FeCoB8 (Pmn21), (101) surface by r2SCAN -> E<sub>surf</sub> 1.8 J/m^2
Fe1 Na4 S4 (P-42<sub>1</sub>c) by r2SCAN+rVV10 -> volume 22 Å³ per atom
Ba1 C2 Ni1 (I-4m2) by PBEsol -> ΔE<sub>f</sub> 0.0 eV per atom
Co2 Pa1 Si2 (I4/mmm) by r2SCAN -> net spin moment 0.2 Bohr magnetons per atom
Mn5 Si16 V3 (I4/mmm) by r2SCAN -> D<sub>calc</sub> 5.12 g/cm^3, energy relative to the most stable decomposition products 35 meV/atom, E<sub>coh</sub> 4.66 eV per atom, DOS at the Fermi level 0.27 per eV per atom
Ga1 Pd2 Sn3 (111) surface (Pcca) by r2SCAN -> E<sub>surf</sub> 0.7 J/m^2
tetragonal dichromium boride by r2SCAN -> D<sub>calc</sub> 6.88 g/cm^3, energy relative to the most stable decomposition products 66 meV/atom, E<sub>coh</sub> 4.61 eV per atom, DOS at the Fermi level 0.71 per eV per atom [experiment: density 6.53 g/cm³ (tetragonal)]
TaW2Co2NiB3 (P21/c), (110) surface, no spin by r2SCAN -> E<sub>vac</sub> − E<sub>F</sub> 4.5 eV
O5 Ti1 W1 (Pnma) by r2SCAN+U -> B<sub>0</sub> 95 GPa
Ti3Mo2Si3C (P63/mcm) by r2SCAN -> B<sub>0</sub> 203 GPa
As4 Bi1 O20 Sb3 (P1) by r2SCAN+D4 -> volume 14 Å³ per atom
CsSc10Te12 (P-3) by r2SCAN -> theoretical VBM–CBM gap 0.0 eV